a-InGaZnO (In:Ga:Zn = 5:1:6), O atom (bonded to 1 In, 1 Ga and 2 Zn at 1.85 to 2.11 Å), defect-free, quenched sample 4 / r2SCAN with semicore states (remark: such values missed their lab check; a learned potential made the glass) / ¹⁷O QCC (C_Q) 2.89 MHz
a-InGaZnO (In:Ga:Zn = 1:3:6), O atom (bonded to 2 Ga and 1 Zn at 1.83 to 1.94 Å), defect-free, quenched sample 3 / HSE06 on r2SCAN geometries (remark: such values missed their lab check; a learned potential made the glass) / ¹⁷O QCC (C_Q) 5.79 MHz
amorphous InGaZnO4 (cooled at 270 K/ps), O atom (bonded to 3 Ga at 1.85 to 1.90 Å), defect-free, quenched sample 6 / LAK on r2SCAN geometries (remark: such values missed their lab check; a learned potential made the glass) / ¹⁷O QCC (C_Q) 5.15 MHz
amorphous indium zinc oxide with an atomic In:Zn ratio of 1:1, O atom (bonded to 2 In and 2 Zn; 3.34 Å from the defect) at an O vacancy (charge 0; the missing O was bonded to 2 In and 2 Zn; nearest metals Zn at 1.6 Å, In at 2.0 Å, Zn at 2.1 Å, In at 2.3 Å and Zn at 3.4 Å) / LAK on r2SCAN geometries (remark: such values missed their lab check; a learned potential made the glass; it may ionize in a larger cell) / ¹⁷O QCC (C_Q) 1.83 MHz
a-InGaZnO (In:Ga:Zn = 4:2:3), O atom (bonded to 2 In and 1 Ga; 2.83 Å from the defect) at an O vacancy holding two H (charge 0; as two H on metals; the missing O was bonded to 3 In; nearest metals In at 2.0 Å, In at 2.2 Å, In at 2.3 Å, Ga at 3.0 Å and Zn at 3.1 Å) / HSE06 on r2SCAN geometries (remark: such values missed their lab check; a learned potential made the glass) / ¹⁷O QCC (C_Q) 6.12 MHz
amorphous In-Ga-Zn oxide (In:Ga:Zn = 2:1:1), O atom (bonded to 3 In and 1 Zn; 3.12 Å from the defect) at an O vacancy holding one H (charge -1; as H on metal; the missing O was bonded to 3 In and 1 Zn; nearest metals Zn at 1.9 Å, In at 2.2 Å, In at 2.2 Å, In at 2.8 Å and Zn at 3.5 Å) / LAK on r2SCAN geometries (remark: such values missed their lab check; a learned potential made the glass; it may ionize in a larger cell; metals trap two of the electrons, and in HSE06 such forms are almost never as stable as charge +1) / ¹⁷O QCC (C_Q) 1.84 MHz
amorphous In-Ga oxide (In:Ga = 3:1), O atom (bonded to 3 In and 1 Ga; 2.91 Å from the defect) at an O vacancy holding one H (charge +1; as H on metal; the missing O was bonded to 1 In and 2 Ga; nearest metals Ga at 1.8 Å, Ga at 2.2 Å, In at 2.3 Å, In at 3.2 Å and Ga at 3.2 Å) / HSE06 on r2SCAN geometries (remark: such values missed their lab check; a learned potential made the glass) / ¹⁷O QCC (C_Q) -1.88 MHz
a-InGaZnO (In:Ga:Zn = 2:1:3), O atom (bonded to 2 In and 2 Zn at 1.92 to 2.48 Å), defect-free, quenched sample 2 / HSE06 on r2SCAN geometries (remark: such values missed their lab check; a learned potential made the glass) / ¹⁷O QCC (C_Q) 3.64 MHz
a-InGaZnO (In:Ga:Zn = 5:1:3), O atom (bonded to 4 In; 2.89 Å from the defect) at an O vacancy holding one H (charge +1; as H on metal; the missing O was bonded to 2 In and 1 Zn; nearest metals In at 2.1 Å, In at 2.1 Å, Zn at 2.2 Å, In at 3.2 Å and Zn at 3.2 Å) / LAK on r2SCAN geometries (remark: such values missed their lab check; a learned potential made the glass) / ¹⁷O QCC (C_Q) -2.44 MHz
amorphous indium gallium oxide with an atomic In:Ga ratio of 1:2, O atom (bonded to 3 Ga at 1.82 to 1.89 Å), defect-free, quenched sample 1 / LAK on r2SCAN geometries (remark: such values missed their lab check; a learned potential made the glass) / ¹⁷O QCC (C_Q) 4.64 MHz
a-InGaZnO (In:Ga:Zn = 1:3:2), O atom (bonded to 2 In and 1 Zn; 2.86 Å from the defect) at interstitial H (charge +1; as a hydroxyl; nearest metals Ga at 2.4 Å, Zn at 2.5 Å, Ga at 2.9 Å, In at 3.0 Å and In at 3.0 Å) / HSE06 on r2SCAN geometries (remark: such values missed their lab check; a learned potential made the glass) / ¹⁷O QCC (C_Q) 6.55 MHz
amorphous In-Ga-Zn oxide (In:Ga:Zn = 2:2:1), O atom (bonded to 2 In and 1 Ga; 3.27 Å from the defect) at interstitial H (charge +1; as a hydroxyl; nearest metals Zn at 2.5 Å, Zn at 2.6 Å, Ga at 2.7 Å, In at 2.7 Å and In at 2.9 Å) / LAK on r2SCAN geometries (remark: such values missed their lab check; a learned potential made the glass) / ¹⁷O QCC (C_Q) 3.81 MHz
a-InGaZnO (In:Ga:Zn = 3:1:2), O atom (bonded to 3 In and 1 Zn; 3.99 Å from the defect) at interstitial H (charge +1; as a hydroxyl; nearest metals Zn at 2.4 Å, In at 2.5 Å, Ga at 2.6 Å, Ga at 2.9 Å and In at 2.9 Å) / HSE06 on r2SCAN geometries (remark: such values missed their lab check; a learned potential made the glass; includes a lasting rearrangement of the glass) / ¹⁷O QCC (C_Q) -1.81 MHz
a-InGaZnO (In:Ga:Zn = 3:2:1), O atom (bonded to 3 In and 1 Ga; 3.94 Å from the defect) at interstitial H (charge +1; as a hydroxyl; nearest metals Ga at 2.4 Å, In at 2.6 Å, Zn at 2.6 Å, Ga at 2.8 Å and In at 3.1 Å) / LAK on r2SCAN geometries (remark: such values missed their lab check; a learned potential made the glass) / ¹⁷O QCC (C_Q) 2.42 MHz
amorphous Ga2O3, O atom (bonded to 3 Ga at 1.84 to 1.99 Å), defect-free, quenched sample 3 / r2SCAN with semicore states (remark: such values missed their lab check; a learned potential made the glass) / ¹⁷O QCC (C_Q) 4.73 MHz
amorphous indium zinc oxide with an atomic In:Zn ratio of 1:2, O atom (bonded to 2 In and 2 Zn; 3.27 Å from the defect) at an O vacancy (charge 0; the missing O was bonded to 2 In and 2 Zn; nearest metals In at 1.5 Å, Zn at 1.9 Å, In at 2.6 Å, Zn at 3.0 Å and Zn at 3.0 Å) / LAK on r2SCAN geometries (remark: such values missed their lab check; a learned potential made the glass) / ¹⁷O QCC (C_Q) -2.97 MHz
amorphous Ga-Zn oxide (Ga:Zn = 1:5), O atom (bonded to 4 Zn; 2.69 Å from the defect) at an O vacancy (charge +2; the missing O was bonded to 1 Ga and 3 Zn; nearest metals Zn at 2.3 Å, Zn at 2.4 Å, Ga at 2.7 Å, Zn at 2.7 Å and Zn at 3.2 Å) / r2SCAN (remark: such values missed their lab check; a learned potential made the glass) / ¹⁷O QCC (C_Q) -2.00 MHz / EFG tensor asymmetry 0.39
amorphous gallium zinc oxide with an atomic Ga:Zn ratio of 1:1, O atom (bonded to 2 Ga and 2 Zn at 1.82 to 2.39 Å), defect-free, quenched sample 1 / r2SCAN with semicore states (remark: such values missed their lab check; a learned potential made the glass) / ¹⁷O QCC (C_Q) -4.28 MHz
amorphous indium zinc oxide with an atomic In:Zn ratio of 1:5, O atom (bonded to 1 In and 3 Zn; 2.86 Å from the defect) at an O vacancy holding one H (charge +1; as H on metal; the missing O was bonded to 4 Zn; nearest metals Zn at 1.8 Å, Zn at 1.8 Å, Zn at 2.4 Å, Zn at 2.9 Å and Zn at 3.1 Å) / HSE06 on r2SCAN geometries (remark: such values missed their lab check; a learned potential made the glass) / ¹⁷O QCC (C_Q) 2.45 MHz
amorphous In-Ga-Zn oxide (In:Ga:Zn = 1:1:4), O atom (bonded to 2 In, 1 Ga and 1 Zn; 2.86 Å from the defect) at interstitial H (charge -1; as a hydroxyl; nearest metals Zn at 2.5 Å, In at 2.5 Å, Zn at 2.6 Å, Zn at 2.6 Å and In at 2.7 Å) / LAK on r2SCAN geometries (remark: such values missed their lab check; a learned potential made the glass; it may ionize in a larger cell; metals trap two of the electrons, and in HSE06 such forms are almost never as stable as charge +1; includes a lasting rearrangement of the glass) / ¹⁷O QCC (C_Q) -2.20 MHz
a-InGaZnO (In:Ga:Zn = 10:1:1), O atom (bonded to 2 In and 1 Ga; 2.84 Å from the defect) at interstitial H (charge -1; as H on metal; nearest metals In at 1.8 Å, In at 2.1 Å, Ga at 2.9 Å, In at 3.6 Å and In at 3.7 Å) / r2SCAN (remark: such values missed their lab check; a learned potential made the glass; usually not the lowest form at this charge) / ¹⁷O QCC (C_Q) 5.19 MHz / EFG tensor asymmetry 0.23
a-InGaZnO (In:Ga:Zn = 4:1:1), O atom (bonded to 3 In and 1 Zn at 1.97 to 2.28 Å), defect-free, quenched sample 4 / r2SCAN (remark: such values missed their lab check; a learned potential made the glass) / ¹⁷O QCC (C_Q) 1.48 MHz / EFG tensor asymmetry 0.75
amorphous Ga-Zn oxide (Ga:Zn = 1:2), O atom (neighbours Ga at 1.85 Å (which has 4 O), Zn at 1.94 Å (4 O), Zn at 2.08 Å (4 O), Zn at 2.24 Å (4 O); 2.65 Å from the defect) at interstitial H (charge -1; as H on metal; nearest metals Zn at 1.6 Å, Zn at 1.7 Å, Zn at 2.9 Å, Ga at 3.0 Å and Zn at 3.2 Å) / r2SCAN (remark: such values missed their lab check; a learned potential made the glass; usually not the lowest form at this charge) / ¹⁷O QCC (C_Q) -2.68 MHz / EFG tensor asymmetry 0.61
amorphous In-Ga-Zn oxide (In:Ga:Zn = 1:4:1), O atom (bonded to 1 In, 1 Ga and 2 Zn; 3.54 Å from the defect) at an O vacancy (charge +2; the missing O was bonded to 3 Ga; nearest metals Ga at 2.0 Å, Ga at 2.1 Å, Ga at 2.2 Å, Ga at 2.9 Å and Ga at 3.5 Å) / LAK on r2SCAN geometries (remark: such values missed their lab check; a learned potential made the glass; includes a lasting rearrangement of the glass) / ¹⁷O QCC (C_Q) -1.97 MHz